Computed values

We ran r2SCAN+rVV10//rev-vdW-DF2 on the reaction Ni(tmeda)Cl2* + Al(N(CH3)2)2* → Ni(tmeda)Cl* + Al(N(CH3)2)2Cl* on Al-terminated NiAl(100) (tmeda: tetramethylethylenediamine) (remark: this method puts whole depositions too far uphill) and found that its ΔE$_r$ (each adsorbed species calculated separately) is -0.44 eV.

When the aqueous conversion of [Mn(C3H4N2)2(H2O)4]²⁺ (octahedral, sextet, ligand bound by 2 ring N, protonated at ring N ×2) to [Mn(C3H4N2)2(H2O)3]²⁺ (trigonal bipyramidal, sextet, ligand bound by 2 ring N, protonated at ring N ×2) (balanced by liquid water; ligand, in any protonation state: imidazole) is calculated with LC-ωPBE-D3(BJ)/SMD//B3LYP-D4 with no outer waters (remark: not checked against measurements), the change in standard Gibbs free energy at 25 °C is 1.1 kJ/mol.

When 2H-MoTe2 (P63/mmc) with N on 1% of the Te sites (2.6×10²⁰ cm⁻³) (bulk layered crystal, periodic array of neutral dopants, at the undoped r2SCAN+rVV10 lattice, no spin-orbit coupling) is calculated with TASK on r2SCAN+rVV10 geometries (remark: not checked against measurements; its carriers are neither clearly free nor bound), the M$_{tot}$ per dopant is 0.95 μ_B, the local magnetic moment of N is 0.14 μ_B and the local magnetic moment on the neighbors of N is -0.07 μ_B.

We ran DD-r2SCAN on hafnium incorporated on the yttrium sublattice neighboring the oxygen vacancy (HfY–VO) in cubic yttrium oxide in Ia$\bar{3}$ (lowest-energy configuration for each charge state) (remark: a doubtful electronic state; not checked against measurements) and found that its charge-state -1 relaxation volume, Fermi level pinned to the valence band edge is -0.2 Å³, its relaxation volume of the defect with charge -1, electron chemical potential at the CBM is -4.9 Å³, its (dE_f/dε_∥)_min over orientations, (001) biaxial strain, tension positive, q = -1, E$_F$ = E$_{VBM}$ is -2 meV/%, its biaxial strain coefficient of the defect formation energy ((001) plane, tensile positive), highest value over all orientations, charge state -1, Fermi energy at the valence-band edge is 10 meV/%, its rate of change of the formation energy with uniaxial-stress tensile strain along [110], q = -1, Fermi energy at the valence band edge, lowest value over orientations is -31 meV/% and its maximum strain derivative of the defect formation energy over orientations, uniaxial tension along [110], charge state -1, Fermi level at the VBM is 39 meV/%.

We ran r2SCAN+rVV10 on a gain peak (mostly the antisymmetric Ge-H stretch of GeH2 bonded to Ge and Si) in the infrared difference spectrum (after less before, reacting groups only, field normal to the surface, 20 cm-1 line width) of the step Ge2H6(g) → Ge2H5* + H* (at the two atoms of one dimer (bare Si and bare Si)) on Si (001) (2×1 phase, H-capped elsewhere) (simulation cell of 2.4 nm²) (remark: not checked against measurements; the product may have lower forms) and found that its gain in integrated IR intensity per cell, taken as that of one line of matching height is 21 km/mol.

We ran r2SCAN ΔSCF on r2SCAN+rVV10 geometries on a C atom (in C11H10Co2O5; bonded to O and Co) of the adsorbed product of the step CCTBA → CO* + C11H10Co2O5* (CCTBA dissociates at its Co-C bond) on uncovered (111) face of copper (adsorption density 1.14 nm⁻²) (remark: its lab check passed, but had no case like this; the product may have lower forms) and found that its C 1s core-level binding energy (CLBE, Fermi-level reference, aligned to one measured peak) is 286.55 eV.

When the gas-phase dissociative ionization e⁻ + AlMe2(StBu) → AlMe2 + StBu⁺ (rearranged) + 2 e⁻ is calculated with CCSD(T)//ωB97X-D3(BJ) (remark: not checked against measurements), the thermodynamic threshold energy at 0 K is 10.48 eV.

When thermal ALD of CuAl2 on Al/Cu-terminated θ-CuAl2(101) from Cu(dmap)2, then AlI3, then H2 (doses: 10 Pa for 2 s then 100 Pa for 10 s then 100 Pa for 10 s, with 5 s purges, dmap: 1-dimethylamino-2-propoxide) is calculated with a mean-field microkinetic model on RPBE//rev-vdW-DF2 (worse than guessing on published processes) (remark: this model missed its lab check; the precursor already loosens a ligand as it lands; the model has no sink for the precursor's carbon, so any that stays limits growth; saturation is unsure, as dense layers rebuild the surface; no growth of CuAl2, with solid Al2O3 favoured; that may be false, as this functional puts deposition too far uphill), the net growth per cycle (GPC) of Al at 200 °C is 0.00 atoms/nm², the net growth per cycle (GPC) of Cu at 200 °C is 0.0066 atoms/nm², the net growth per cycle (GPC) of Al at 300 °C is -0.051 atoms/nm² and the net growth per cycle (GPC) of Cu at 300 °C is -0.026 atoms/nm².

We ran PBEsol on r2SCAN+rVV10 geometries on Ba$_5$Hf$_4$O$_{13}$ in the Ruddlesden-Popper structure (stress-free I4/mmm crystal, undistorted RP cell directions, a no longer than b) (remark: not checked against measurements) and found that its average Born effective charge of O along the a axis is -2.82 e, its average Born dynamical charge of O along b is -2.82 e and its mean oxygen Born dynamical charge along c is -2.82 e.

We ran transition-state theory on ωB97M-V//r2SCAN+rVV10 with a CCSD(T) cluster correction on the etch step (*Ge)3GeBr + HF(g) → (*Ge)3GeF + HBr(g) (HF replacing Br) on Ge(111) covered by 1 ML Br (one per top Ge atom) (cell area 1.25 nm²) (remark: r2SCAN+rVV10 missed its lab check on barriers; a higher saddle may lie on the way) and found that its log10 r (r in s⁻¹ per free site) from the gas phase at 1 Torr, 25 °C is -23.4, its log10 r (r in s⁻¹ per free site) from the gas phase at 1 Torr, 250 °C is -12.2, its log10 r (r in s⁻¹ per free site) from the gas phase at 1 Torr, 600 °C is -6.1, its log10 k (k in s⁻¹) at 25 °C, starting from the adsorbed state is -17.3 and its log10 k (k in s⁻¹) at 250 °C, starting from the adsorbed state is -5.2.

When one H2 molecule in vitreous ZrSiO$_4$ (at one cell's bottleneck, in a ring of 3 Zr, 2 Si and 5 O atoms, centred 1.6 Å from the nearest atom of the undisturbed glass, closest contact H to O 1.98 Å) is calculated with PBE0-D3(BJ) on r2SCAN+rVV10 geometries (remark: not checked against measurements; a learned potential made the glass; bonds of the glass change), the E$_{TS}$ − E$_{gas}$ for permeation (TS: highest point of the easiest path through the glass, gas: free-gas reference state) is 0.88 eV and the overall diffusion barrier along the optimal minimum-energy path (MEP) through the glass, referenced to the lowest-energy site is 1.04 eV.

When a Zn atom (neighbours O at 1.94, 1.97, 2.01 and 2.17 Å; H at 1.85 Å; nearest metal Zn at 2.91 Å; 1.85 Å from the defect) at an O vacancy with one H 2.6 Å away (charge -1; as H on metal; the missing O was bonded to 1 In, 1 Ga and 2 Zn; the metals nearest to the vacant site are Ga at 1.6 Å, In at 1.7 Å, Zn at 2.2 Å, Zn at 2.3 Å and Zn at 3.6 Å) in amorphous oxide with a metal composition of In:Ga:Zn = 2:1:1 is calculated with r²SCAN (remark: such values missed their lab check; a learned potential made the glass; metals trap two of the electrons, and in HSE06 such forms are almost never as stable as charge +1), the C_Q(⁶⁷Zn) is 20.2 MHz and the EFG tensor asymmetry is 0.78.